{"formula": "TaMoCN", "sg": "R3m, No. 160", "case": "Ge on the C site, site fraction 1/7", "xc": "DFT (PBEsol)", "substitution energy [eV]": 2.8}
{"formula": "Ge3Si5", "sg": "R3m, No. 160", "case": "Al on the Ge site (site 2 of 3), site fraction 1/12", "xc": "WC", "remark": "doubtful: it includes the strain energy of another functional's geometry", "substitution energy [eV]": 0.7}